compound & case & functional & remark & result \\
\hline
H-passivated Si(111) (initially one H per top-layer Si) with HCl added at a coverage of 2.6 nm⁻² & recoil ejection of H from the surface, kick along the outward normal to the H atom, which has 1 H-Si bond to the surface and lies 0.70 Å below the highest atom, 1.15 nm² cell at 0 K & HSE06 on r2SCAN geometries & the same calculation in r2SCAN missed its lab check on differences between elements' cohesive energies & vertical dissociation energy for removing a neutral hydrogen atom at fixed geometry 3.59 eV \\
Si0.5Ge0.5(100)-(2×1), with one H on each dimer atom, then modified (H replaced by Cl: 6.5 per nm²) & recoil ejection of Cl from the surface, kick along the outward normal to the Cl atom, which has 1 Cl-Ge bond to the surface and is outermost, 1.22 nm² cell at 0 K & r2SCAN meta-GGA & not checked against measurements & vertical dissociation energy for removing a neutral chlorine atom at fixed geometry 3.55 eV \\
initially bare α-quartz SiO2(0001), closed by siloxane bridges, then modified (added HF: 0.7 per nm²) & recoil ejection of F from the surface, kick along the outward normal to the F atom, which has 1 F-Si bond to the surface and is outermost, 1.44 nm² cell at 0 K & RPBE on r2SCAN geometries & not checked against measurements & vertical dissociation energy for removing a neutral fluorine atom at fixed geometry 6.74 eV \\
pristine (100) facet of TiN & recoil ejection of N from the surface, kick along the outward normal to the N atom, which has 5 N-Ti bonds to the surface and is outermost, 0.71 nm² cell at 0 K & RPBE on r2SCAN geometries & not checked against measurements & vertical dissociation energy for removing a neutral nitrogen atom at fixed geometry 7.87 eV \\
a-Si$_{3}$N$_{4}$ with F and NH after structural rearrangement & recoil ejection of NH from the surface, kick along the outward normal to the group NH as a whole, which has 2 N-Si bonds to the surface and whose N lies 0.68 Å below the highest atom, 1.16 nm² cell at 0 K & r2SCAN+rVV10 on r2SCAN geometries & not checked against measurements; a learned potential made the glass & unrelaxed removal energy of neutral NH (all atoms fixed) 6.95 eV \\